| Crystal | Symmetry | Case | Method | Remark | Result | experiment |
|---|---|---|---|---|---|---|
| trigonal Sc₂YLaO₆ | #164 | +1% (101̄0) biaxial strain | GGA-PBE | - | electron effective mass m* 0.98 m_e | - |
| Pb3Sn2O7 | Cmcm | - | r²SCAN | - | electron effective mass m* 0.66 m_e | - |
| cubic InF₃ | #221 | -3% biaxial strain parallel to (110), zero out-of-plane strain | GGA-PBE | - | average of the two in-plane principal stresses (tension taken as positive) -6.754 GPa | - |
| trigonal Mo₂Nb₂CAs₃ | #156 | - | GGA-PBEsol | - | mean atomic volume 14.8 Å3/atom | - |
| hexagonal ZnMgO₂ | #187 | - | rigid-ion Morse (force field) | without LO-TO splitting | highest Γ-point phonon frequency 632 cm-1 | - |
| monoclinic Nb₂AlScO₈ | #8 | - | rSCAN | doubtful: it includes the strain energy of another functional's geometry | E_f -3.14 eV atom⁻¹ | - |
| MgI₂ | - | 2D sheet | MACE-MPA-0 (machine-learned potential) | - | E_f -1.23 eV atom⁻¹ | - |
| GeSSe | P3m1 | - | PBE+D3(BJ) | without LO-TO splitting | highest Γ-point phonon frequency 349 cm-1 | - |
| orthorhombic Ti₂ZrHfSe₈ | #38 | - | GGA-PBEsol | doubtful | electronic density of states near the Fermi level (within about 0.4 eV) 0.340 states/eV per atom | - |
| rhombohedral VTaSi₂ | #166 | - | MACE-MPA-0 (machine-learned potential) | - | elastic stiffness constant C44 134.1 GPa; νH 0.274; polycrystalline longitudinal sound velocity 5.120 km/s; isotropic aggregate VS 2.857 km/s; Debye temperature derived from elastic moduli 383.4 K | - |
| cubic CTiO₄ | #216 | - | AM05 | - | E_f -1.99 eV atom⁻¹ | - |
| orthorhombic Ti₃HfO₈ | #71 | - | PBE+U | - | mean atomic volume 11.4 Å3/atom | - |
| rock-salt GaP | - | P = 1.5 GPa | HSE | - | theoretical bandgap 0.00 eV | GaP (zinc blende, F-43m) at ambient pressure: band gap 2.26 eV (indirect) |
| Sb₂Se₂Te | - | 2D sheet, biaxial in-plane strain ε = +0.75% | r²SCAN | doubtful: it includes the strain energy of another functional's geometry | energy difference ΔE with respect to the unstrained lattice -1.836 meV atom⁻¹ | - |
| trigonal Sn₂CuCo | #164 | - | optB86b-vdW | - | mean atomic volume 17.7 Å3/atom | - |
| orthorhombic Li₂GeO₃ | #36 | - | GGA-PBE | without LO-TO splitting | highest Γ-point phonon frequency 765 cm-1 | - |
| rhombohedral Nb₂CN | #166 | +1.5% (101̄0) biaxial strain | GGA-PBEsol | - | electronic density of states near the Fermi level (within about 0.2 eV) 0.318 states/eV per atom; mean Fermi speed 7.120 10⁵ m/s; energy difference ΔE with respect to the unstrained lattice 8.591 meV atom⁻¹; average of the two in-plane principal stresses (tension taken as positive) 8.552 GPa | - |
| rhombohedral WZr₄C₅ | #166 | +1% (0001) biaxial strain | GGA-PBEsol | - | mean atomic volume 12.3 Å3/atom | - |
| trigonal ZnHgS₂ | #156 | - | PBE+U | - | mean atomic volume 23.5 Å3/atom | - |
| hexagonal Pd₆GeSi₂ | #174 | uniaxially strained by -2.25% along [0001], zero transverse strain | GGA-PBE | - | theoretical bandgap 0.00 eV | - |
| trigonal CrMo₂WN₄ | #164 | - | DFT-LDA | - | electronic density of states near the Fermi level (within about 0.2 eV) 0.498 states/eV per atom | - |
| rhombohedral Ge₅Si₉ | #160 | - | DFT-LDA | - | mean atomic volume 20.7 Å3/atom | - |
| monoclinic Ga₆SbBi₅ | #8 | under uniaxial strain of -4.5% in the [010] direction | r²SCAN | - | electronic density of states near the Fermi level (within about 0.4 eV) 0.067 states/eV per atom | - |
| cubic SnAgNi₂ | #225 | under uniaxial strain of -3% in the [111] direction | WC | - | electronic density of states near the Fermi level (within about 0.2 eV) 0.539 states/eV per atom; mean Fermi speed 6.412 10⁵ m/s | - |